At the r²SCAN+rVV10 level, the reaction Hf* + 4 F* + 4 HCOOH(g) → Hf vacancy + Hf(HCOO)4(g) + 4 HF(g) at a top Hf atom (originally bonded to 6 F; already out on the surface, 6.3 Å from its lattice site) on HfO2(-111) (monoclinic, fluorinated surface, 18.3 F/nm²) (1.31 nm² supercell with the surface rebuilt) (remark: this method missed its lab check on which materials etch; the last uptake includes an O atom's return to its site; the surface has many rebuilt forms, and lower ones may exist; the surface is metastable, as it has a lower form) shows a ΔE_overall per atom removed of 3.18 eV.
At the DFT-r2SCAN level, the Sc-Ta pair (Sc(Hf)–Ta(Hf)) in ferroelectric orthorhombic HfO2 (most stable geometry for each charge state) (remark: the supercell may bias an open shell's anisotropy; not checked against measurements) shows an algebraically smallest eigenvalue of Pij, the elastic dipole tensor, in the +1 charge state with EF at the valence-band edge (positive if the crystal expands) of -6.5 eV, an intermediate principal value of the elastic dipole tensor (positive = expansive) for charge state +1, Fermi level at the VBM of -3.0 eV and a maximum eigenvalue of the elastic dipole tensor Pij for q = +1 and EF = E_VBM (positive = expansive) of -1.4 eV.
According to harmonic transition-state theory on r²SCAN+rVV10//rev-vdW-DF2, the reaction Si2H6* → 2 SiH3* on Co/Si-terminated CoSi(100) precovered with 1.9 (EtCp) per nm² (surface cell area 1.56 nm²) (remark: the same calculation in rev-vdW-DF2 missed its lab check on clean surfaces' barriers; it may split as it lands; the barrier may be too high, as the path starts above the reactants' lowest state; a lower path, on which other bonds change too, may exist; the slab's lower magnetic state isn't used) has a log₁₀ of the forward rate constant kf (s⁻¹) at 200 °C of -1.7, a log₁₀ of the forward rate constant kf (s⁻¹) at 300 °C of 0.8 and a log₁₀ of the forward rate constant kf (s⁻¹) at 400 °C of 2.5.
At the DFT-r2SCAN level, an In atom (neighbours O at 2.09, 2.14, 2.14, 2.18, 2.19 and 2.47 Å; nearest metal In at 3.24 Å; 4.74 Å from the defect) at an O vacancy with one H 3.4 Å away (charge 0; as H on metal; the missing O was bonded to 2 In and 1 Ga; the metals nearest to the vacant site are In at 2.0 Å, In at 2.1 Å, In at 3.4 Å, In at 3.5 Å and In at 3.7 Å) in non-crystalline In-Ga oxide of metal composition In:Ga = 3:1 (remark: a learned potential made the glass; this form is never the stable one in HSE06) shows a local s spin magnetization inside the PAW sphere of 0.002 electrons, a p component of the local spin magnetization in the PAW sphere of 0.001 electrons and a local d spin magnetization in the PAW sphere of 0.002 electrons.
According to rev-vdW-DF2//r²SCAN+rVV10, the etch step (*Ge)SiH2F + HF(g) → *GeH + SiH2F2(g) (HF breaking the last Si-Ge back bond) on slab of Ge(111) whose top-layer atoms are each capped with one H (1.25 nm² surface cell) (remark: r2SCAN+rVV10 missed its lab check on barriers) has an activation barrier relative to the adsorbed reactants of 1.26 eV, a transition state energy ETS referenced to the free reactants of 0.99 eV and a reverse barrier from the adsorbed products of 2.14 eV.
According to r²SCAN+rVV10, an isolated Fe adatom at the B-type step (triangular microfacet) on Ag(111) (remark: this method missed its lab check on metal adatoms) has an adsorption energy at the base of the step, with respect to an isolated atom (negative means binding) of -3.184 eV.
At the HSE06 ΔSCF on r²SCAN+rVV10 geometries level, a surface Si atom (bonded to Si and 2 Ge, and to O of the adsorbate; 0.6 Å below the adsorbate-free surface's top heavy atom) beside reacted AlMe2(OiPr) (split into C4H10AlO (on Ge and Si) and CH3 (on Si)) on uncovered (100) face of Si0.5Ge0.5, reconstructed into asymmetric dimers with primitive (2×2) periodicity (surface concentration Γ = 0.82 nm⁻²) (remark: its lab check passed, but had no case like this; one random arrangement of the alloy; other products may be lower) shows a Si 2p3/2 core-level binding energy (CLBE, from the surface's pre-adsorption vacuum level, aligned to one measured peak) of 105.15 eV and a Si 2p3/2 CLS relative to the substrate component of 0.93 eV.
According to harmonic transition-state theory on optB88-vdW//rev-vdW-DF2, the reaction Al(Me-amd)(CH3)* → Al(Me-amd)* + CH3* on Al-terminated Ni2Al3(10-11) (Me-amd: N,N'-dimethylacetamidinate) (remark: the same calculation in rev-vdW-DF2 missed its lab check on barriers; the saddle has no imaginary mode on a rigid slab) has a log₁₀ of the forward rate constant kf (s⁻¹) at 200 °C of -3.4, a log₁₀ of the forward rate constant kf (s⁻¹) at 300 °C of -0.7, a log₁₀ of the forward rate constant kf (s⁻¹) at 400 °C of 1.2 and a log10 of the reverse reaction rate per site in s⁻¹ at unit coverages and 300 °C of 1.8.